{"compound": "Sr2NiCuSb2", "space_group": "P-6m2", "system": "+2.4% biaxial strain in the (0001) plane, other dimensions held", "method": "DFT (r2SCAN)", "density of states within about 0.2 eV of the Fermi level [states/eV per atom]": 0.648, "energy relative to the unstrained cell [meV/atom]": 15.28, "mean in-plane stress, positive in tension [GPa]": 3.656}
{"compound": "Ge₂HgMgTe₄", "space_group": "P2/m, #10", "system": "lattice parameters set to MgSn₂HgTe₄ values", "method": "rVV10", "density of states within about 0.2 eV of the Fermi level [states/eV per atom]": 0.277}
{"compound": "In₂SSe", "space_group": "R3m, #160", "system": "lattice parameters set to Y₂SeS values", "method": "GAM", "density of states within about 0.2 eV of the Fermi level [states/eV per atom]": 0.089}
{"compound": "HfNbNi", "space_group": "Ima2, #46", "system": "lattice parameters set to TaNbNi values", "method": "DFT (LDA)", "density of states within about 0.2 eV of the Fermi level [states/eV per atom]": 0.961}
{"compound": "Mn₃Nb₂Ti", "space_group": "P4/mmm, #123", "method": "DFT-PBEsol", "density of states within about 0.2 eV of the Fermi level [states/eV per atom]": 0.724, "spin polarisation near the Fermi level [%]": -11.49, "shear modulus (Hill average) [GPa]": 87.73, "Young's modulus (Hill average) [GPa]": 232.5, "elastic constant C11 [GPa]": 419.4, "elastic constant C12 [GPa]": 124.4}
{"compound": "Hg₂MgS₄Sn", "space_group": "Cm, #8", "method": "DFT-PBEsol", "density of states within about 0.2 eV of the Fermi level [states/eV per atom]": 0.081}
{"compound": "Mo₅Y", "space_group": "P4/mmm, #123", "method": "DFT (r2SCAN)", "density of states within about 0.2 eV of the Fermi level [states/eV per atom]": 0.764, "Drude plasma energy (mean over directions) [eV]": 5.553, "Drude plasma energy (in the basal plane) [eV]": 6.189, "Drude plasma energy (along c) [eV]": 3.987, "resistivity times mean free path, ρλ (mean over directions) [10⁻¹⁶ Ω m²]": 9.119, "resistivity times mean free path, ρλ (in the basal plane) [10⁻¹⁶ Ω m²]": 7.200}
{"compound": "IrMg₄PtSi₂", "space_group": "P6̄m2, #187", "system": "lattice parameters set to Mg₄IrPtAl₂ values", "method": "hybrid DFT (HSE06)", "density of states within about 0.2 eV of the Fermi level [states/eV per atom]": 0.123}
{"compound": "AuInNi", "space_group": "F4̄3m, #216", "method": "WC", "density of states within about 0.2 eV of the Fermi level [states/eV per atom]": 0.546, "mean Fermi velocity [10⁵ m/s]": 7.387}
{"compound": "HfTiMoCo", "space_group": "P4mm", "method": "optB88-vdW", "density of states within about 0.2 eV of the Fermi level [states/eV per atom]": 0.996, "mean Fermi velocity [10⁵ m/s]": 2.800, "spin polarisation near the Fermi level [%]": -6.33, "largest spin moment on one atom [μB]": 0.213}
{"compound": "HfNi₄Si₄Ta", "space_group": "Cmmm, #65", "method": "DFT-PBEsol", "density of states within about 0.2 eV of the Fermi level [states/eV per atom]": 0.554}
{"compound": "AlCoIrZr", "space_group": "F4̄3m, #216", "method": "HISS", "density of states within about 0.2 eV of the Fermi level [states/eV per atom]": 0.195, "spin polarisation near the Fermi level [%]": 100, "largest spin moment on one atom [μB]": 1.665}